Calculated properties

Task: estimate the r2SCAN with semicore states result for an O atom (bonded to 1 In, 1 Ga and 1 Zn at 1.81 to 2.03 Å) in amorphous InGaZnO4 of low density (4.75 g/cm³) (defect-free, quenched sample 1) (remark: such values missed their lab check; a learned potential made the glass).
Answer: ¹⁷O quadrupolar coupling constant C_Q 3.70 MHz

Q: What does HSE06 on r2SCAN geometries give for an O atom (bonded to 1 In and 3 Zn; 2.87 Å from the defect) at an O vacancy (charge +2; the missing O was bonded to 4 In; nearest metals In at 2.2 Å, In at 2.5 Å, In at 2.6 Å, In at 2.6 Å and Zn at 2.9 Å) in amorphous indium zinc oxide with an atomic In:Zn ratio of 1:3 (remark: such values missed their lab check; a learned potential made the glass)?
A: The ¹⁷O quadrupolar coupling constant C_Q is -2.30 MHz.

Q: What does LAK on r2SCAN geometries give for an O atom (bonded to 2 In and 2 Zn; 3.80 Å from the defect) at an O vacancy (charge +2; the missing O was bonded to 3 In and 1 Zn; nearest metals Zn at 2.5 Å, In at 2.6 Å, In at 2.7 Å, In at 2.7 Å and In at 3.0 Å) in amorphous indium zinc oxide with an atomic In:Zn ratio of 5:1 (remark: such values missed their lab check; a learned potential made the glass)?
A: The ¹⁷O quadrupolar coupling constant C_Q is -3.03 MHz.

Task: estimate the LAK on r2SCAN geometries result for an O atom (bonded to 1 Ga and 2 Zn; 3.59 Å from the defect) at interstitial H (charge +1; as a hydroxyl; nearest metals Ga at 2.3 Å, Zn at 2.3 Å, Ga at 2.4 Å, Ga at 2.6 Å and Zn at 2.8 Å) in amorphous gallium zinc oxide with an atomic Ga:Zn ratio of 1:1 (remark: such values missed their lab check; a learned potential made the glass).
Answer: ¹⁷O quadrupolar coupling constant C_Q 4.08 MHz

Task: estimate the r²SCAN result for an O atom (bonded to 4 In at 2.02 to 2.36 Å) in amorphous In2O3 (defect-free, quenched sample 4) (remark: such values missed their lab check; a learned potential made the glass).
Answer: ¹⁷O quadrupolar coupling constant C_Q 1.87 MHz and asymmetry ηQ of the quadrupole coupling tensor 0.42

Task: estimate the LAK on r2SCAN geometries result for an O atom (bonded to 1 Ga and 3 Zn; 3.95 Å from the defect) at an O vacancy (charge +2; the missing O was bonded to 1 In, 1 Ga and 1 Zn; nearest metals Ga at 2.3 Å, Zn at 2.4 Å, In at 2.5 Å, Ga at 2.7 Å and Zn at 3.2 Å) in amorphous In-Ga-Zn-O (In:Ga:Zn = 1:3:6) (remark: such values missed their lab check; a learned potential made the glass).
Answer: ¹⁷O quadrupolar coupling constant C_Q -0.97 MHz

Task: estimate the HSE06 on r2SCAN geometries result for an O atom (bonded to 2 In and 1 Ga; 3.29 Å from the defect) at interstitial H (charge -1; as a hydroxyl; nearest metals Ga at 2.5 Å, In at 2.6 Å, In at 2.8 Å, In at 2.9 Å and In at 3.0 Å) in amorphous indium gallium oxide with an atomic In:Ga ratio of 1:1 (remark: such values missed their lab check; a learned potential made the glass; metals trap two of the electrons, and in HSE06 such forms are almost never as stable as charge +1; includes a lasting rearrangement of the glass).
Answer: ¹⁷O quadrupolar coupling constant C_Q 4.78 MHz

Q: What does LAK on r2SCAN geometries give for an O atom (bonded to 3 In and 1 Zn; 2.91 Å from the defect) at interstitial H (charge +1; as a hydroxyl; nearest metals Zn at 2.3 Å, Zn at 2.6 Å, Zn at 2.7 Å, In at 2.8 Å and In at 2.8 Å) in amorphous In-Ga-Zn oxide (In:Ga:Zn = 4:2:3) (remark: such values missed their lab check; a learned potential made the glass)?
A: The ¹⁷O quadrupolar coupling constant C_Q is 1.55 MHz.

Q: What does r²SCAN give for an O atom (bonded to 1 In and 3 Zn; 3.11 Å from the defect) at an O vacancy (charge 0; the missing O was bonded to 2 In and 2 Zn; nearest metals Zn at 2.1 Å, In at 2.3 Å, Zn at 2.3 Å, In at 2.5 Å and Zn at 2.9 Å) in amorphous In-Ga-Zn-O (In:Ga:Zn = 5:1:6) (remark: such values missed their lab check; a learned potential made the glass; it may ionize in a larger cell)?
A: The ¹⁷O quadrupolar coupling constant C_Q is 1.88 MHz and the asymmetry ηQ of the quadrupole coupling tensor is 0.81.

Task: estimate the r2SCAN with semicore states result for an O atom (bonded to 3 In and 1 Zn at 2.05 to 2.39 Å) in amorphous indium zinc oxide with an atomic In:Zn ratio of 1:1 (quenched sample no. 4, free of defects) (remark: such values missed their lab check; a learned potential made the glass).
Answer: ¹⁷O quadrupolar coupling constant C_Q 2.48 MHz

Q: What does LAK on r2SCAN geometries give for an O atom (bonded to 3 In and 1 Ga; 3.73 Å from the defect) at interstitial H (charge -1; as a hydroxyl; nearest metals In at 2.6 Å, In at 2.6 Å, In at 2.7 Å, Ga at 2.8 Å and In at 2.8 Å) in amorphous In-Ga-Zn-O (In:Ga:Zn = 2:2:1) (remark: such values missed their lab check; a learned potential made the glass; it may ionize in a larger cell; metals trap two of the electrons, and in HSE06 such forms are almost never as stable as charge +1)?
A: The ¹⁷O quadrupolar coupling constant C_Q is -2.81 MHz.

Q: What does HSE06 on r2SCAN geometries give for an O atom (bonded to 4 In; 3.63 Å from the defect) at an O vacancy holding one H (charge +1; as H on metal; the missing O was bonded to 1 In and 2 Ga; nearest metals Ga at 1.8 Å, In at 2.0 Å, Ga at 2.7 Å, Zn at 3.2 Å and In at 3.3 Å) in amorphous In-Ga-Zn-O (In:Ga:Zn = 2:1:1) (remark: such values missed their lab check; a learned potential made the glass)?
A: The ¹⁷O quadrupolar coupling constant C_Q is -2.69 MHz.

Task: estimate the r²SCAN result for an O atom (bonded to 2 Ga and 1 Zn; 3.70 Å from the defect) at an O vacancy holding one H (charge -1; as H on metal; the missing O was bonded to 1 In, 1 Ga and 2 Zn; nearest metals In at 1.7 Å, In at 2.1 Å, Zn at 2.2 Å, Ga at 2.7 Å and Zn at 3.2 Å) in amorphous In-Ga-Zn-O (In:Ga:Zn = 1:1:2) (remark: such values missed their lab check; a learned potential made the glass; metals trap two of the electrons, and in HSE06 such forms are almost never as stable as charge +1; includes a lasting rearrangement of the glass).
Answer: ¹⁷O quadrupolar coupling constant C_Q 4.22 MHz and asymmetry ηQ of the quadrupole coupling tensor 0.51

Q: What does HSE06 on r2SCAN geometries give for an O atom (bonded to 4 Zn at 1.97 to 2.03 Å) in amorphous gallium zinc oxide with an atomic Ga:Zn ratio of 1:5 (quenched sample no. 1, free of defects) (remark: such values missed their lab check; a learned potential made the glass)?
A: The ¹⁷O quadrupolar coupling constant C_Q is 4.06 MHz.

Task: estimate the r²SCAN result for an O atom (bonded to 1 In and 2 Ga at 1.90 to 2.06 Å) in amorphous In-Ga-Zn oxide (In:Ga:Zn = 1:2:1) (defect-free, quenched sample 2) (remark: such values missed their lab check; a learned potential made the glass).
Answer: ¹⁷O quadrupolar coupling constant C_Q 4.59 MHz and asymmetry ηQ of the quadrupole coupling tensor 0.18

Task: estimate the r²SCAN result for an O atom (bonded to 2 In and 1 Zn; 3.27 Å from the defect) at an O vacancy (charge +2; the missing O was bonded to 3 In; nearest metals In at 2.1 Å, In at 2.6 Å, In at 3.4 Å, In at 3.5 Å and In at 3.5 Å) in amorphous indium zinc oxide with an atomic In:Zn ratio of 2:1 (remark: such values missed their lab check; a learned potential made the glass).
Answer: ¹⁷O quadrupolar coupling constant C_Q 5.02 MHz and asymmetry ηQ of the quadrupole coupling tensor 0.56

Task: estimate the LAK on r2SCAN geometries result for an O atom (bonded to 2 In and 1 Ga; 3.47 Å from the defect) at an O vacancy (charge +2; the missing O was bonded to 2 In and 2 Zn; nearest metals In at 2.4 Å, Zn at 2.5 Å, Zn at 2.5 Å, In at 2.7 Å and Zn at 3.0 Å) in amorphous In-Ga-Zn oxide (In:Ga:Zn = 5:1:3) (remark: such values missed their lab check; a learned potential made the glass).
Answer: ¹⁷O quadrupolar coupling constant C_Q 5.06 MHz

Task: estimate the LAK on r2SCAN geometries result for an O atom (of a hydroxyl; neighbours Zn at 2.01 Å (which has 4 O), Zn at 2.02 Å (4 O), Zn at 2.17 Å (4 O); H at 0.974 Å; 0.97 Å from the defect) at an O vacancy holding two H (charge +2; as one H on metal and a hydroxyl; the missing O was bonded to 1 Ga and 2 Zn; nearest metals Ga at 1.8 Å, Zn at 1.9 Å, Zn at 2.9 Å, Ga at 3.3 Å and Zn at 3.4 Å) in amorphous In-Ga-Zn-O (In:Ga:Zn = 1:1:4) (remark: such values missed their lab check; a learned potential made the glass).
Answer: ¹⁷O quadrupolar coupling constant C_Q -5.83 MHz and asymmetry ηQ of the quadrupole coupling tensor 0.22